Calculated properties

When the (010) face of orthorhombic OsW2B2 [Pnnm, #58] is calculated with DFT (r2SCAN), the surface energy is 2.84 J/m^2.

We ran DFT (r2SCAN) on the (105) face of tetragonal CoFe4 [I4/mmm, #139] and found that its surface energy is 2.66 J/m^2.